First-principles data

formula & symmetry & case & method & remark & formation energy [eV] \\
\hline
MoCr$_2$Si$_6$ & #21 & neutral vacant molybdenum site, 36-atom cell, μ$_i$ = μ$_i$(pure element) & DFT-LDA & doubtful: it includes the strain energy of another functional's geometry & 3.27 \\
ZnAl$_6$SiN$_8$ & #6 & neutral vacant nitrogen site (site 5 of 6), 32-atom cell, μ$_i$ = μ$_i$(pure element) & PET-OMat-S+D3(BJ) (machine-learned potential) & - & 5.23 \\